Computed values

Task: estimate the r2SCAN+rVV10 result for tetragonal (P42/nmc) Hf0.5Zr0.5O2 with Pb on 6.25% of the cation sites and compensating vacancies on 3.12% of the O sites (stress-free, one quasi-random Hf15Zr15Pb2O62 cell) (remark: the tetragonal cell is distorted, and is tetragonal only on average).
Answer: mean Born effective charge of Pb 3.40 e, mean Born effective charge of Hf 5.26 e, mean Born effective charge of Zr 5.35 e and mean Born effective charge of O -2.68 e

Task: estimate the r2SCAN+rVV10 result for Pb-doped polar orthorhombic HfO2 (Pca2₁) with Pb on 9.38% of cation sites and charge-compensating vacancies on 4.69% of O sites (0 GPa, Hf29Pb3O61 quasirandom supercell, single configuration).
Answer: mean Born effective charge of Pb 3.37 e, mean Born effective charge of Hf 5.20 e and mean Born effective charge of O -2.64 e